Calculated properties

B1WC gives Cs2CaCd2S4 in C2/m a computed electronic band gap of 2.94 eV. r2SCAN predicts that NaSbSe2 in R3m has a formation energy from the elements of -0.70 eV/atom. MACE-MPA-0 (machine-learned potential) predicts that Pt5Cd intermetallic in C2/m (in the Pt5Zn lattice) has a lowest zone-centre optic mode frequency (negative when imaginary) of 81.98 1/cm. LDA predicts that Tl2BiOF5 in I4mm has an electron effective mass m* of 2.06 m₀. r²SCAN+rVV10 gives HfSnPtSeS5 in P1 (remark: doubtful: the cell and its end members may not have kept one structure) a mixing energy relative to HfSnPtS6 and HfSnPtSe6 in the P312 structure of -1.503 meV atom⁻¹. LDA predicts that BeCu2Cl4 (beryllium copper chloride) in I-42m has a hole effective mass (harmonic mean over directions) of 1.920 m₀. PBEsol gives MgSe (magnesium selenide) in R3m a Hill shear modulus of 14.78 GPa, an E_VRH of 40.22 GPa, a C11 of 70.02 GPa, a C12 of 40.76 GPa and a C13 of 34.78 GPa. LDA (VWN) predicts that C5Nb2Si2Ta in P3m1 has a density of states N(E) averaged over approximately EF ± 0.2 eV of 0.341 states/eV per atom.